3C-SiC (F-43m), substitutional Sc impurity at the Si site, net spin 0 μB at charge +1 and 1 μB at charge 0; r2SCAN (remark: the spin is unsure; may be a broken-symmetry spin state; one charge would lose its carrier to a band; from an extrapolated curve; such barriers missed their lab check, and real ones can be far lower); Marcus barrier height for hole trapping at the defect with charge 0 0.17 eV
monoclinic ZrO2, substitutional Au impurity at the Zr site, net spin 0 μB at charge -1 and 1 μB at charge -2; r2SCAN (remark: such barriers missed their lab check, and real ones can be far lower); Marcus barrier for electron capture in charge state -1 0.03 eV
diamond cubic Si (Fd-3m), Sn-Au pair (Sn_Si–Au_Si), net spin 2 μB at charge +1 and 1 μB at charge 0; DD-r2SCAN (remark: the spin is unsure; the carrier changes its orbital on the way; such barriers missed their lab check, and real ones can be far lower); Marcus barrier for electron capture in charge state +1 0.88 eV; Marcus barrier height for hole trapping at the defect with charge 0 0.07 eV
monoclinic Ga2O3, vacancy-Hf pair (V_O–Hf_Ga), on the Ga site with 6 O neighbours at a mean 2.00 Å and the O site with 3 Ga neighbours at a mean 1.87 Å, net spin 1 μB at charge +2 and 0 μB at charge +1, in a metastable form at charge +2; HSE06 (remark: one charge is never the lowest (negative U); the pair isn't bound at some charges; such barriers missed their lab check, and real ones can be far lower); Marcus barrier for electron capture in charge state +2 0.32 eV
wurtzite GaN (P63mc), P on N's site next to interstitial H, net spin 1 μB at charge 0 and 0 μB at charge -1, in a metastable form at charge 0; DD-r2SCAN (remark: one charge is never the lowest (negative U); other motions may carry the capture; the carrier moves to other atoms on the way, and a lower barrier may exist; such barriers missed their lab check, and real ones can be far lower); Marcus barrier height for hole trapping at the defect with charge -1 0.38 eV